Compound & Symmetry & System & Method & Remark & Energy of formation [eV] \\
\hline
Zn₅Pd₆Hf & Cmmm & Zn_{Pd}× (next to 2 Hf, 4 Pd and 6 Zn), 36-atom supercell, referenced to the pure elements & BEEF-vdW & doubtful: it includes the strain energy of another functional's geometry & 1.46 \\
Ti4Si2CN & P-3m1 & neutral N-on-C antisite, 32-atom cell, from the pure elements & PET-OMat-S (machine-learned potential) & - & -1.84 \\
LaNb2Al4 & I4/mmm & neutral Nb vacancy, 28-atom cell, from the pure elements & hybrid DFT (HSE06) & doubtful: it includes the strain energy of another functional's geometry & 2.59 \\
WTaC & P3̄m1 & V_{C}× (next to 6 W), 48-atom supercell, referenced to the pure elements & PET-MAD-S 1.6 (machine-learned potential) & - & 0.81 \\
Al₆PtSr & P4/mmm & Pt_{Al}× (5-fold site), 32-atom supercell, referenced to the pure elements & vdW-DF-C09 & doubtful: it includes the strain energy of another functional's geometry & -2.05 \\
ZrRu2Sn & P4/mmm & neutral Sn-on-Zr antisite, 32-atom cell, from the pure elements & DFT-PBEsol & - & 1.57 \\
RuCuZn2 & P4/mmm & neutral Cu vacancy, 32-atom cell, from the pure elements & PET-MAD-S 1.6 (machine-learned potential) & - & 0.87 \\
GaCo₃Mn₂ & P3̄m1 & Co_{Ga}×, 36-atom supercell, referenced to the pure elements & DFT-PBEsol & - & 1.52 \\
AlFeNaH₆ & P312 & Al_{Fe}×, 72-atom supercell, referenced to the pure elements & WC & doubtful: it includes the strain energy of another functional's geometry & 1.24 \\
Pd₃PtSe₈ & C2/m & Seᵢ×, 36-atom supercell, referenced to the pure elements & r2SCAN+rVV10 & doubtful: the cell, or its vacuum, may be too small for this result & 1.94 \\
MoW₄Nb & P3m1 & V_{W}× (next to 3 Mo, 2 Nb and 3 W), 36-atom supercell, referenced to the pure elements & hybrid DFT (HSE06) & doubtful: it includes the strain energy of another functional's geometry & 4.10 \\
Cu₃Ag₅ & Cm & V_{Cu}× (next to 8 Ag and 4 Cu), 32-atom simulation cell, Cu-rich chemical potentials & DFT-PBEsol & - & 0.88 \\
FePO₄ & P1̄ & Liᵢ×, 36-atom supercell, referenced to the pure elements & DFT (r2SCAN) & - & -2.59 \\
Ni₆ScP₄ & P6̄m2 & V_{Ni}× (4-fold site), 33-atom supercell, referenced to the pure elements & DFT (LDA) & doubtful: it includes the strain energy of another functional's geometry & 1.28 \\
InLiFr₂Cl₆ & Fm3̄m & Krᵢ×, 40-atom supercell, referenced to the pure elements & PET-MAD-S 1.6 (machine-learned potential) & - & 3.07 \\
AlPd₂ScSr & I4̄m2 & V_{Pd}×, 25-atom supercell, referenced to the pure elements & hybrid DFT (HSE06) & doubtful: it includes the strain energy of another functional's geometry & 2.48 \\
SnZnCu₂O₄ & C2/m & Zn_{Sn}×, 32-atom supercell, referenced to the pure elements & hybrid DFT (HSE06) & doubtful: it includes the strain energy of another functional's geometry & 2.42 \\
ordered Ag₃Ga₀.₅Al₀.₅ & P4/mmm & Oᵢ×, 32-atom supercell, referenced to the pure elements & N12 & doubtful: it includes the strain energy of another functional's geometry & -1.30 \\
TiMo3S7Te & P3m1 & neutral O interstitial, 36-atom cell, from the pure elements & rVV10 & - & -2.83 \\
YSc2In3N6 & Pmm2 & neutral Y-on-In antisite (site 1 of 3), 24-atom cell, from the pure elements & SevenNet-0 (machine-learned potential) & - & -3.81 \\
ordered Zr₀.₅Ti₀.₅Ge₀.₅Si₁.₅ & C222₁ & V_{Si}× (10-fold site), 36-atom supercell, referenced to the pure elements & PET-OMat-S (machine-learned potential) & - & 1.49 \\
ZnAuCa₄ & P4/mmm & Arᵢ×, 24-atom supercell, referenced to the pure elements & PBEsol+D3(BJ) & doubtful: it includes the strain energy of another functional's geometry & 2.06 \\
MgZn2Te3 & I-4m2 & neutral Te vacancy (next to 4 Zn), 30-atom cell, from the pure elements & DFT (LDA) & doubtful: it includes the strain energy of another functional's geometry & 3.42 \\
Zn₄CoZr & Pmma & V_{Co}×, 24-atom supercell, referenced to the pure elements & DFT (r2SCAN) & - & -0.05 \\